Within PBE, LiGaAsCl in I2₁2₁2₁ (under biaxial strain of -1% in the (010) plane) is found to have a lattice strain perpendicular to the (010) planes of 0.802 %.

Within PBEsol, Ag₃Cu₂Cl₅ in C2/m (under biaxial strain of -3% in the (010) plane) (remark: doubtful) is found to have a lattice strain perpendicular to the (010) planes of 2.093 %.

Within PBE, Cu3CoNi2P3 in Amm2 (-0.5% biaxial strain in the (010) plane) (remark: doubtful) is found to have a lattice strain perpendicular to the (010) planes of 0.593 %.

Fe2CoPd2Ni3 in C2/m (+0.8% biaxial strain in the (010) plane) was studied in PBEsol (remark: doubtful), where its lattice strain perpendicular to the (010) planes equals -0.498 %.